First-principles data

GeSi4 (space group R3m), +1.5% biaxial strain in the (0001) plane; GFN1-xTB (tight binding); hole mass (harmonic mean over directions): 0.300 m_e; energy relative to the unstrained cell: 5.295 meV/atom; mean in-plane stress, positive in tension: 2.449 GPa
aluminum arsenide, +1% biaxial strain in the (001) plane; GLLB-SC; hole mass (harmonic mean over directions): 0.273 m_e
Na2Bi2S3Te (space group Cm); PBEsol+D3; hole mass (harmonic mean over directions): 0.714 m_e
CdZnIn4O8 (space group F-43m); MS2 (remark: doubtful); hole mass (harmonic mean over directions): 3.462 m_e
Li4ZrTiSi2O10 (space group P4mm), +2.4% biaxial strain in the (001) plane; LAK; hole mass (harmonic mean over directions): 1.586 m_e; energy relative to the unstrained cell: 7.646 meV/atom; mean in-plane stress, positive in tension: 5.003 GPa
indium monosulfide, two-dimensional crystal, +2.4% uniaxial strain along a shortest lattice vector, other dimensions held; r2SCAN (remark: doubtful); hole mass (harmonic mean over directions): 3.356 m_e
matlockite-type BaFCl (space group P4/nmm), +0.5% uniaxial strain along [110]; AM05; hole mass (harmonic mean over directions): 1.587 m_e; energy relative to the unstrained cell: 0.072 meV/atom; uniaxial stress, positive in tension: 0.234 GPa
Mg2TiGeO6 (space group R3); PBE+U; hole mass (harmonic mean over directions): 1.727 m_e
calcium fluoride (space group Fm-3m), -0.5% biaxial strain in the (111) plane; r2SCAN; hole mass (harmonic mean over directions): 1.976 m_e; energy relative to the unstrained cell: 0.290 meV/atom; mean in-plane stress, positive in tension: -0.702 GPa
SnGe3Se8 (space group P-4); LDA (remark: doubtful: it relaxed to a cell whose proportions differ from the given one's by over 8%); hole mass (harmonic mean over directions): 0.264 m_e
Na2TaNbS6 (space group R3); rSCAN; hole mass (harmonic mean over directions): 0.961 m_e
antimony telluride (space group Pnma); r2SCAN+D3(BJ); hole mass (harmonic mean over directions): 1.511 m_e [experiment: Sb2Te3 (trigonal, R-3m): hole mass 0.34 m_e (density-of-states)]
MgCd2SnS4 (space group P3m1); PBE (remark: doubtful); hole mass (harmonic mean over directions): 3.156 m_e
ZrSSe, two-dimensional crystal; LDA; hole mass (harmonic mean over directions): 0.170 m_e
InAl2N3 (space group Cm), -0.8% biaxial strain in the (100) plane; PBE (remark: doubtful); hole mass (harmonic mean over directions): 1.116 m_e
PZT 50/50 (space group Amm2), +2% uniaxial strain along [100]; PBEsol+U; hole mass (harmonic mean over directions): 0.542 m_e
Li2TaNbO6 (space group C2), +1.5% uniaxial strain along [010]; WC; hole mass (harmonic mean over directions): 1.447 m_e; energy relative to the unstrained cell: 1.370 meV/atom; uniaxial stress, positive in tension: 2.502 GPa
half-Heusler TiNiGe (space group F-43m); PW91; hole mass (harmonic mean over directions): 0.872 m_e; shear modulus (Hill average): 81.29 GPa; Young's modulus (Hill average): 205.6 GPa; elastic constant C11: 236.5 GPa; elastic constant C12: 99.77 GPa
lithium digermanate (space group Ccc2), on the lattice of Li2Si2O5; PBEsol; hole mass (harmonic mean over directions): 2.646 m_e
BaSnS2 (space group R-3m); LDA (remark: doubtful); hole mass (harmonic mean over directions): 0.518 m_e
Al2AsSb (space group R3m); revTPSS; hole mass (harmonic mean over directions): 0.224 m_e
MnSbO3 (space group C2/c), spins ferromagnetic; PBEsol+U (remark: doubtful: the gap is so narrow that the bands may be inverted); hole mass (harmonic mean over directions): 0.796 m_e
lead bromide (space group P42/mnm), -0.5% biaxial strain in the (001) plane; PBE; hole mass (harmonic mean over directions): 1.079 m_e
Sr2ScNbO6 (space group I4/m); revPBE (remark: doubtful); hole mass (harmonic mean over directions): 2.207 m_e